PBEsol gives CsRbPtI6 (F-43m) (-1.6% biaxial strain in the (111) plane) (remark: doubtful: the gap is so narrow that the bands may be inverted) an effective mass of electrons of 0.29 m₀.
PBE gives TaNbN2 (C2/m) (+1.5% biaxial strain in the (001) plane) a cell volume per atom of 11.0 Å³/atom.
PBEsol gives Cu4PdNiSn2 (Pmm2) a cell volume per atom of 13.9 Å³/atom.
PBE gives HfTaSi4 (Amm2) (remark: doubtful: it includes the strain energy of another functional's geometry) a ΔHf of -0.40 eV atom⁻¹.